DFT results

With HSE06+D3(BJ), we obtain for gallium selenide (GaSe) (#8) a shear modulus (Hill average) of 23.87 GPa, a Young's modulus (Hill average) of 59.05 GPa and a Poisson's ratio (Hill average) of 0.237.
Calculations on CaPbS₂ (#123) with r2SCAN yield a shear modulus (Hill average) of 34.63 GPa, a Young's modulus (Hill average) of 86.82 GPa, an elastic constant C11 of 104.1 GPa, an elastic constant C12 of 50.58 GPa, an elastic constant C13 of 20.56 GPa and an elastic constant C33 of 137.2 GPa.
Calculations on zinc selenide (ZnSe) (#129) with rVV10 yield a shear modulus (Hill average) of 16.91 GPa, a Young's modulus (Hill average) of 42.17 GPa, an elastic constant C11 of 78.77 GPa, an elastic constant C12 of 15.34 GPa, an elastic constant C13 of 18.60 GPa and an elastic constant C33 of 24.75 GPa. As measured, ZnSe (F-43m) has a shear modulus of 29.1 GPa and a Young's modulus of 71 GPa (Kodak Irtran 4).
Calculations on SrPdSb (I41md) with SevenNet-l3i5 (machine-learned potential) yield a shear modulus (Hill average) of 14.56 GPa, a Young's modulus (Hill average) of 40.41 GPa, an elastic constant C11 of 72.55 GPa, an elastic constant C12 of 43.91 GPa, an elastic constant C13 of 56.10 GPa and an elastic constant C33 of 96.65 GPa.
With r2SCAN, we obtain for Zn₃Al₄Ga (#166) (remark: doubtful) a shear modulus (Hill average) of 24.47 GPa, an elastic constant C33 of 112.5 GPa, an elastic constant C44 of 39.50 GPa, a Poisson's ratio (Hill average) of 0.369, a longitudinal speed of sound in a polycrystal of 4.854 km/s and a transverse speed of sound in a polycrystal of 2.215 km/s.
Calculations on RuAlGa (#43) with PET-OMat-S+D3(BJ) (machine-learned potential) yield a shear modulus (Hill average) of 91.57 GPa, a Young's modulus (Hill average) of 234.0 GPa, a highest zone-centre vibration of the computed cell of 387.3 cm⁻¹, an energy of mixing from RuAl2 and RuGa2 in the Fddd structure of -13.34 meV/atom, a Poisson's ratio (Hill average) of 0.278 and a longitudinal speed of sound in a polycrystal of 6.110 km/s.
Calculations on Sr2MgS3 (P-3m1) with PET-OMat-S (machine-learned potential) yield a shear modulus (Hill average) of 29.47 GPa, a Young's modulus (Hill average) of 74.87 GPa, an elastic constant C11 of 86.69 GPa, an elastic constant C12 of 39.14 GPa, an elastic constant C13 of 34.82 GPa and an elastic constant C33 of 97.90 GPa.
Calculations on EuSeS (Cm) with PET-OMat-S (machine-learned potential) yield a shear modulus (Hill average) of 17.40 GPa, a Young's modulus (Hill average) of 44.44 GPa, a highest zone-centre vibration of the computed cell of 384.3 cm⁻¹, an energy of mixing from EuSe2 and EuS2 in the Immm structure of 16.25 meV/atom, a Poisson's ratio (Hill average) of 0.277 and a longitudinal speed of sound in a polycrystal of 3.203 km/s.
Calculations on BaAl4O7 (C2/c) with MACE-MPA-0 (machine-learned potential) yield a shear modulus (Hill average) of 45.96 GPa, a Young's modulus (Hill average) of 118.7 GPa and a Poisson's ratio (Hill average) of 0.291.
Calculations on Ir₁₂NiRu₃ (#71) with PET-OMat-S (machine-learned potential) yield a shear modulus (Hill average) of 200.6 GPa, a Young's modulus (Hill average) of 497.9 GPa, a highest zone-centre vibration of the computed cell of 213.4 cm⁻¹, an energy of mixing from Ir3Ni and Ir3Ru in the I4/mmm structure of 4.688 meV/atom, a Poisson's ratio (Hill average) of 0.241 and a longitudinal speed of sound in a polycrystal of 5.484 km/s.
Calculations on Sc₆IrO₁₂ (#148) with MACE-MPA-0+D3(BJ) (machine-learned potential) yield a shear modulus (Hill average) of 65.51 GPa, a Young's modulus (Hill average) of 173.1 GPa, an elastic constant C11 of 235.3 GPa, an elastic constant C12 of 126.3 GPa, an elastic constant C13 of 111.9 GPa and an elastic constant C33 of 282.2 GPa.
Calculations on FrK₂AgAu₂Bi₂ (#12) with HSE06 yield a shear modulus (Hill average) of 9.24 GPa, a Young's modulus (Hill average) of 23.50 GPa, an energy of mixing from FrK2Au3Bi2 and FrK2Ag3Bi2 in the R-3m structure of -6.059 meV/atom, a Poisson's ratio (Hill average) of 0.271, a longitudinal speed of sound in a polycrystal of 2.015 km/s and a transverse speed of sound in a polycrystal of 1.129 km/s.
Calculations on Fe8Al3 (R-3m) with SevenNet-l3i5 (machine-learned potential) yield a shear modulus (Hill average) of 50.65 GPa, a Young's modulus (Hill average) of 136.3 GPa, an elastic constant C11 of 260.4 GPa, an elastic constant C12 of 100.9 GPa, an elastic constant C13 of 77.89 GPa and an elastic constant C33 of 289.5 GPa.
With r2SCAN, we obtain for HgAl2Te2Se2 (P1) a shear modulus (Hill average) of 18.82 GPa, a Young's modulus (Hill average) of 47.59 GPa, a Poisson's ratio (Hill average) of 0.264, a longitudinal speed of sound in a polycrystal of 3.314 km/s, a transverse speed of sound in a polycrystal of 1.876 km/s and an elastic Debye temperature of 200.7 K.
Calculations on Ni3Cu5 (Cmmm) with EAM (force field) yield a shear modulus (Hill average) of 67.84 GPa, a Young's modulus (Hill average) of 173.2 GPa, a Poisson's ratio (Hill average) of 0.277, a longitudinal speed of sound in a polycrystal of 4.960 km/s, a transverse speed of sound in a polycrystal of 2.757 km/s and an elastic Debye temperature of 405.2 K.
Calculations on B₃AlNP₃ (#38) with GFN1-xTB (tight binding) yield a shear modulus (Hill average) of 91.95 GPa, a Young's modulus (Hill average) of 225.9 GPa, a Poisson's ratio (Hill average) of 0.229, a Vickers hardness (empirical estimate) of 13.88 GPa, a longitudinal speed of sound in a polycrystal of 9.616 km/s and a transverse speed of sound in a polycrystal of 5.704 km/s.
Calculations on Pd5Au (C2/m) with PET-OMat-S (machine-learned potential) yield a shear modulus (Hill average) of 33.82 GPa, a Young's modulus (Hill average) of 94.76 GPa, a Poisson's ratio (Hill average) of 0.401, a longitudinal speed of sound in a polycrystal of 3.995 km/s, a transverse speed of sound in a polycrystal of 1.624 km/s and an elastic Debye temperature of 218.5 K.
With HSE06, we obtain for BeZn₂Te₃ (#156) a shear modulus (Hill average) of 28.20 GPa, a Young's modulus (Hill average) of 71.48 GPa, an elastic constant C11 of 91.57 GPa, an elastic constant C12 of 31.75 GPa, an elastic constant C13 of 27.48 GPa and an elastic constant C33 of 104.8 GPa.
Calculations on K2CdGeSe4 (I-42m) with PET-OMat-S (machine-learned potential) yield a shear modulus (Hill average) of 10.03 GPa, a Young's modulus (Hill average) of 25.82 GPa, an elastic constant C11 of 33.11 GPa, an elastic constant C12 of 13.08 GPa, an elastic constant C13 of 7.47 GPa and an elastic constant C33 of 64.45 GPa.
Calculations on In₄AlP₃Sb₂ (#119) with PBEsol yield a shear modulus (Hill average) of 28.43 GPa, a Young's modulus (Hill average) of 73.34 GPa, an elastic constant C11 of 103.2 GPa, an elastic constant C12 of 26.32 GPa and an elastic constant C13 of 45.38 GPa.
With optPBE-vdW, we obtain for YMoN3 (Cmcm) a shear modulus (Hill average) of 69.01 GPa, a Young's modulus (Hill average) of 178.4 GPa and a Poisson's ratio (Hill average) of 0.293.
With PET-MAD-S 1.6+D3(BJ) (machine-learned potential), we obtain for Sc₃Ag₃TeSe₅ (#157) a shear modulus (Hill average) of 24.17 GPa, a Young's modulus (Hill average) of 64.88 GPa, a highest zone-centre vibration of the computed cell of 262.6 cm⁻¹, an energy of mixing from ScAgTe2 and ScAgSe2 in the P-3m1 structure of 3.531 meV/atom, a Poisson's ratio (Hill average) of 0.342 and a longitudinal speed of sound in a polycrystal of 4.059 km/s.
With PET-OMAD-S (machine-learned potential), we obtain for BaPd₂GeAs (#139) a shear modulus (Hill average) of 34.66 GPa, a Young's modulus (Hill average) of 91.92 GPa, an elastic constant C11 of 129.1 GPa, an elastic constant C12 of 59.10 GPa, an elastic constant C13 of 73.09 GPa and an elastic constant C33 of 124.4 GPa.
With PET-OMAD-S (machine-learned potential), we obtain for Cd2Zn3STe4 (R3m) a shear modulus (Hill average) of 16.16 GPa, a Young's modulus (Hill average) of 43.42 GPa, an elastic constant C11 of 68.28 GPa, an elastic constant C12 of 32.28 GPa, an elastic constant C13 of 31.80 GPa and an elastic constant C33 of 90.91 GPa.
Calculations on NbMoSi (#62) with PET-MAD-S 1.6 (machine-learned potential) yield a shear modulus (Hill average) of 105.7 GPa, a Young's modulus (Hill average) of 267.3 GPa, a Poisson's ratio (Hill average) of 0.264, a longitudinal speed of sound in a polycrystal of 6.532 km/s, a transverse speed of sound in a polycrystal of 3.696 km/s and an elastic Debye temperature of 490.6 K.
With PBEsol, we obtain for Cd₂PbGeP₄ (#82) a shear modulus (Hill average) of 30.55 GPa, a Young's modulus (Hill average) of 79.31 GPa, a highest zone-centre vibration of the computed cell of 355.9 cm⁻¹, an energy of mixing from CdGeP2 and CdPbP2 in the I-42d structure of 4.973 meV/atom, a Poisson's ratio (Hill average) of 0.298 and a longitudinal speed of sound in a polycrystal of 4.440 km/s.
With PBEsol, we obtain for Cu₂ZnIn₂Se₂S₃ (#8) a shear modulus (Hill average) of 25.82 GPa, a Young's modulus (Hill average) of 69.01 GPa, a highest zone-centre vibration of the computed cell of 315.9 cm⁻¹, an energy of mixing from Cu2ZnIn2Se5 and Cu2ZnIn2S5 in the Cm structure of 6.686 meV/atom, a Poisson's ratio (Hill average) of 0.337 and a longitudinal speed of sound in a polycrystal of 4.502 km/s.
With PET-OMat-S (machine-learned potential), we obtain for Zn₂In₃ (#127) a shear modulus (Hill average) of 1.94 GPa, a Young's modulus (Hill average) of 5.71 GPa, an elastic constant C11 of 46.58 GPa, an elastic constant C12 of 37.39 GPa, an elastic constant C13 of 28.92 GPa and an elastic constant C33 of 37.31 GPa.
Calculations on Co₂Os₂Ga (#8) with MACE-MPA-0 (machine-learned potential) yield a shear modulus (Hill average) of 84.07 GPa, a Young's modulus (Hill average) of 220.8 GPa, a highest zone-centre vibration of the computed cell of 163.4 cm⁻¹, an energy of mixing from Os4Ga and Co4Ga in the I4/m structure of 24.44 meV/atom, a Poisson's ratio (Hill average) of 0.313 and a longitudinal speed of sound in a polycrystal of 4.566 km/s.
Calculations on Fe₂Co₅NiPd₄ (#8) with EAM (force field) yield a shear modulus (Hill average) of 51.62 GPa, a Young's modulus (Hill average) of 140.7 GPa, a highest zone-centre vibration of the computed cell of 260.2 cm⁻¹, an energy of mixing from Fe2Co5Ni5 and Fe2Co5Pd5 in the C2/m structure of 9.398 meV/atom, a Poisson's ratio (Hill average) of 0.363 and a longitudinal speed of sound in a polycrystal of 4.954 km/s.
Calculations on Ag₂HgGeSe₃Te (#8) with MACE-MPA-0 (machine-learned potential) yield a shear modulus (Hill average) of 11.29 GPa, a Young's modulus (Hill average) of 30.77 GPa, a Poisson's ratio (Hill average) of 0.363, a longitudinal speed of sound in a polycrystal of 2.931 km/s, a transverse speed of sound in a polycrystal of 1.360 km/s and an elastic Debye temperature of 148.4 K.
Calculations on Fe₂Pt₄Ni₃ (#12) with EAM (force field) yield a shear modulus (Hill average) of 50.74 GPa, a Young's modulus (Hill average) of 140.6 GPa, a Poisson's ratio (Hill average) of 0.385, a longitudinal speed of sound in a polycrystal of 4.137 km/s, a transverse speed of sound in a polycrystal of 1.788 km/s and an elastic Debye temperature of 259.7 K.